First-principles data

Compound	System	Functional	Remark	Result
amorphous mixed oxide of indium, gallium and zinc in the atomic proportions 2:1:2	12 non-hydroxyl O atoms (those within 4 Å of the defect) at interstitial H (charge -1; as a hydroxyl; nearest metals Ga at 2.3 Å, In at 2.4 Å, In at 2.6 Å, Zn at 2.7 Å and In at 2.9 Å)	r2SCAN	not checked against measurements; a learned potential made the glass; metals trap two of the electrons, and in HSE06 such forms are almost never as stable as charge +1; without the cell's charged background, about 0.2 eV higher per unit of positive charge	mean initial-state O 1s binding-energy shift (relative to the same atoms without the defect) -0.17 eV
otherwise H-terminated Si(110)	gain peak (mostly the Si-H stretch of SiH bonded to three Si) in the infrared difference spectrum (after less before, reacting groups only, field normal to the surface, 20 cm-1 line width) of the step SiHCl3(g) → SiHCl2* + Cl* (at two bonded surface atoms (bare Si and bare Si)), 1.3 nm² cell	r2SCAN+rVV10	the product may have lower forms	harmonic wavenumber 2180 cm-1
Ge(100)-(2×1)-H phase with all dimers doubly occupied as H–Ge–Ge–H	band of the antisymmetric deformation of CH3 bonded to N (12 modes per cell) at the reacting site after the step Ge-H* + Hf(NMe2)4 → Ge-Hf(NMe2)3* + HNMe2, 1.3 nm² cell	rev-vdW-DF2	the product may have lower forms	harmonic wavenumber (intensity-weighted mean) 1428 cm-1
F on O's site in amorphous In-Ga-Zn oxide (In:Ga:Zn = 3:2:1)	mean over sites, Fermi level at the conduction band minimum, against ½F2 and ½O2	HISS	a learned potential made the glass; not checked against measurements	formation energy (charge +1) -0.65 eV